* CrHfN2 (space group P-6, #174), fixed HfMoN2 cell: DFT (PBE) (remark: doubtful) DOS near EF (about ±0.4 eV) 0.520 states/eV per atom
* Hf3Zr2C5 (space group R-3m): DFT (r2SCAN) DOS near EF (about ±0.2 eV) 0.125 states/eV per atom
* GaInS2 (space group P-6m2, #187): PBE+D3 effective mass of electrons 0.15 mₑ
* Mg2Cd2S3Te (space group Pmmm, #47): SevenNet-l3i5 (machine-learned potential) G_Hill 26.37 GPa, isotropic Young's modulus in the Voigt–Reuss–Hill (VRH) scheme 69.65 GPa, Hill-averaged Poisson ratio 0.321, aggregate compressional wave velocity VP 4.583 km s⁻¹, S-wave velocity of the polycrystalline material 2.355 km s⁻¹, elastic Debye temperature θD 281.5 K